Computed values

r2SCAN meta-GGA predicts that Br in an interstitial position (Br$_{i}$) in aluminum (Fm-3m, #225) (p(HBr) = p(H$_{2}$) = 1 bar, assuming no compound formation) (remark: not checked against measurements; the small cell strains the interstitial, raising its energy) has a log10 of the bromine solubility (atoms per host atom) at 100 °C of -78.6, a log10 of the bromine solubility (atoms per host atom) at 400 °C of -45.8 and a log10 of the bromine solubility (atoms per host atom) at 800 °C of -30.5.

HSE06-D3(BJ)//r²SCAN+rVV10 gives the etch step (*N)3SiF + HF(g) + NH3(g) → (*N)2SiF2 + *NH + NH3(g) (HF breaking the Si-N back bond, with NH3 as the proton's relay) on (10-10) surface of β-Si$_{3}$N$_{4}$ terminated by NH$_{2}$ (4.5 nm⁻²) and NH (4.5 nm⁻²) (periodic slab with a lateral area of 1.32 nm²) (remark: not checked against measurements) a coadsorption energy E$_{coads}$ of both reactant molecules (negative = bound) of -1.41 eV, a net energy change from isolated reactants to isolated products of -0.22 eV, a net energy change from separated reactants to separated products at the best site located of -0.49 eV and a final-state energy relative to the separated reactants (products still adsorbed) of -0.67 eV.

rev-vdW-DF2 gives the band of the Mo-O stretch of O bonded to three Hf and Mo (mixed with the Mo-O stretch of OH bonded to Hf and Mo; Hf-O stretch of O bonded to three Hf and Mo; one mode per cell) at the reacting site after the step O-MoF5* + H2O → O-MoF4(OH)* + HF (earlier: MoF6 binds at O-H and loses F as HF) on hydroxylated m-HfO$_{2}$(-111) with 2.3 terminal and 2.3 bridging OH groups per nm² (lateral cell size 1.3 nm²) (remark: not checked against measurements; other bonds also changed, which the equation doesn't show; the product may have lower forms) an out-of-plane IR intensity per cell of 48 km/mol.

ωB97M-V/SMD//B3LYP-D4 gives the attack of aqueous OH⁻ on the SiGe cluster model SiF$_{3}$-Si(SiH$_{3}$)$_{2}$GeH$_{3}$ with cleavage of the Si–Si bond (microsolvated by 3 extra waters, 1 mol/L etchant, associative route) (remark: this method missed its lab check; the change with temperature is unreliable) a Gibbs energy of activation at 80 °C taken as the largest increase from the reactants or any preceding minimum of 47.6 kJ mol⁻¹ and a base-10 logarithm of the per-bond Eyring rate in s⁻¹ at 80 °C and an etchant concentration of 1 mol L⁻¹ of 5.8.